Calculated properties

Task: estimate the r²SCAN result for a Zn atom (bonded to 4 O; 3.77 Å from the defect) at an O vacancy (charge 0; the missing O was bonded to 2 In and 1 Ga; nearest metals Ga at 1.1 Å, In at 2.0 Å, In at 3.0 Å, Zn at 3.2 Å and In at 3.6 Å) in amorphous InGaZnO4 (cooled at 270 K/ps) (remark: such values missed their lab check; a learned potential made the glass; includes a lasting rearrangement of the glass).
Answer: C_Q (e²qQ/h) of ⁶⁷Zn -30.4 MHz and electric field gradient asymmetry parameter 0.57